Calculated properties

GaP (R3̄m) by PBEsol → energy relative to the zinc blende structure 128.4 meV/atom
CdSe (P6₃/mmc) by PBE (remark: doubtful: it includes the strain energy of another functional's geometry) → energy relative to the zinc blende structure 169.8 meV/atom
B1 AlSb by WC (remark: doubtful: it includes the strain energy of another functional's geometry) → energy relative to the zinc blende structure 142.9 meV/atom
ZnSe (P4/nmm) by Stillinger-Weber (force field) (remark: doubtful: it includes the strain energy of another functional's geometry) → energy relative to the zinc blende structure 1125 meV/atom
ZnO (P6₃/mmc) by PBE+D3(BJ) → energy relative to the zinc blende structure 266.9 meV/atom
2H-SiC by PET-MAD-S 1.6 (machine-learned potential) → energy relative to the zinc blende structure 11.98 meV/atom
wurtzite BP by PW91 (remark: doubtful: it includes the strain energy of another functional's geometry) → energy relative to the zinc blende structure 11.62 meV/atom
wurtzite GaN by PBE → energy relative to the zinc blende structure -5.12 meV/atom